low-density amorphous InGaZnO₄ (5.24 g/cm³), O atom (bonded to 2 In, 1 Ga and 1 Zn; 3.68 Å from the defect) at an O vacancy holding one H (charge -1; as H on metal; the missing O was bonded to 2 Ga and 1 Zn; nearest metals Zn at 1.5 Å, Ga at 1.7 Å, Ga at 2.1 Å, In at 3.3 Å and In at 3.8 Å)
functional: DFT (r2SCAN)
remark: such values missed their lab check; a learned potential made the glass; metals trap two of the electrons, and in HSE06 such forms are almost never as stable as charge +1
quadrupole coupling C_Q of ¹⁷O: -2.22 MHz
field-gradient asymmetry η: 0.72